DFT results

We ran PBE on CuBa₂HgO₄ (space group P4/mmm, #123) and found that its mean density of states in a window of roughly ±0.4 eV centred on E_F is 0.095 states/eV per atom.

We ran vdW-DF-C09 on the YLa(112̄0) surface (space group P6̄m2, #187) (7.1 Å thick film) and found that its mean density of states in a window of roughly ±0.2 eV centred on E_F is 1.518 states/eV per atom.

When a 2D sheet of In₂SeS (space group P6₃mc, #186) (2 ML) is calculated with PW91 (remark: doubtful), the EA is 4.6 eV.

When the V₂ZrN₃(101̄0) surface (space group P3̄m1, #164) (7.8 Å thick film) is calculated with PBEsol, the surface formation energy is 2.2 J/m2.

When the (112̄0) face of ScAlO₃ (scandium orthoaluminate) (space group R3c, #161) (5.1 Å thick film) is calculated with LDA (remark: doubtful: it includes the strain energy of another functional's geometry), the surface formation energy is 1.9 J/m2.

When the CuAl(101̄0) surface (space group R3̄m, #166) (6.4 Å thick film) is calculated with PBE, the mean density of states in a window of roughly ±0.2 eV centred on E_F is 0.318 states/eV per atom.

We ran PBEsol on Na4Sb4Se7S (space group R3m) and found that its formation energy per atom is -0.6 eV per atom.

When Ti₂LaKO₆ (space group I4̄2m, #121) is calculated with PBEsol (remark: doubtful: it includes the strain energy of another functional's geometry), the formation energy per atom is -3.1 eV per atom.

We ran PBE0@PBE on the (010) face of HfSiO₄ (hafnium(IV) silicate) (space group Cmmm, #65) (6.5 Å thick film) and found that its ionization energy is 9.0 eV.

When zinc-blende cadmium(II) telluride is calculated with PET-MAD-S 1.6 (machine-learned potential), the Γ-point frequency of the computational cell's topmost phonon branch is 139.0 cm-1.

We ran HSE06@PBE on the GeSiO₄(100) surface (space group Cmmm, #65) (6.1 Å thick film) and found that its ionization energy is 9.6 eV.

When the theta-aluminum(III) oxide(001) surface (10.9 Å thick film) is calculated with PBE+D3 (remark: doubtful: it includes the strain energy of another functional's geometry), the surface formation energy is 2.1 J/m2. Experimentally, Al2O3 (phase not stated) has a mean surface energy of 0.905 J/m² (polycrystal).